Calculated properties

reaction Rh(EtCp)(CO)2* → Rh(EtCp)(CO)* + CO* on Rh(111) precovered with 7.6 CO per nm², 1.57 nm² cell by RPBE//rev-vdW-DF2 (remark: any barrier to entering the layer is left out) → E_TS relative to the gas-phase reactant -0.07 eV
reaction Ir(C2H4)2(Cp)* → Ir(C2H4)2* + (Cp)* on Ir(211) precovered with 5.5 H per nm², 1.82 nm² cell by rev-vdW-DF2 (remark: this method missed its lab check on clean surfaces' barriers; the barrier may be far too high, as the path may not begin at the reactant's lowest pose) → E_TS relative to the gas-phase reactant -1.77 eV
the reaction Hf(N(CH3)2)3(Cp)* → Hf(N(CH3)2)2(Cp)* + N(CH3)2* on Hf/N-terminated HfN(100) by RPBE//rev-vdW-DF2 (remark: only an estimate, as no saddle converged) → E_TS relative to the gas-phase reactant 0.86 eV
dissociation of adsorbed Si₃H₈ into adsorbed SiH₃SiHSiH₃ and adsorbed H on Ni-terminated δ-Ni₂Si(100), axes ordered b < a < c, at a PF₃ precoverage of 2.9 nm⁻², 1.05 nm² cell by r2SCAN+rVV10//rev-vdW-DF2 (remark: the same calculation in rev-vdW-DF2 missed its lab check on clean surfaces' barriers; the layer rearranges into a higher form than its reference, and a lower one may exist) → E_TS relative to the gas-phase reactant -3.36 eV, ΔE_TS relative to the clean surface (gas-phase reference for both) 0.07 eV
cleavage of Al(CH₃)₂Cl* into Al(CH₃)₂* and Cl* on Al₃Sc(111) with Al/Sc termination and 3.0 preadsorbed Cp per nm², 2.03 nm² cell by RPBE//rev-vdW-DF2 (remark: the saddle has no imaginary mode on a rigid slab; the surface itself rearranges; may include a further rebuilding of the surface) → E_TS relative to the gas-phase reactant 0.81 eV
reaction cod* → cyclo[CH2CH2CHCHCH2CHCHCH]* + H* on Al/Cu-terminated θ-CuAl2(101), cod: 1,5-cyclooctadiene by RPBE//rev-vdW-DF2 → E_TS relative to the gas-phase reactant 1.45 eV
H transfer to the surface (AlH(CH₃)₂* → Al(CH₃)₂* + H*) on the Al-terminated Al₃Ta(110) slab with a preadsorbed Cl layer of 8.6 atoms nm⁻², 1.4 nm² cell by rev-vdW-DF2 (remark: this method missed its lab check on clean surfaces' barriers; the layer has a lower arrangement that the search missed; the surface itself rearranges; counts from the reactant's rearranged layer; may include a further rebuilding of the surface; the barrier may be too low, as DFT didn't follow the whole path) → E_TS relative to the gas-phase reactant -1.10 eV
reaction TiCpCl3* → TiCpCl2* + Cl* on Al-terminated Al3Ti(110) precovered with 2.9 CH3CH(CH2)CH3 per nm², 1.4 nm² cell by RPBE//rev-vdW-DF2 (remark: the layer rearranges into a higher form than its reference, and a lower one may exist; the search may have missed a lower arrangement of the layer; any barrier to entering the layer is left out) → E_TS relative to the gas-phase reactant 1.99 eV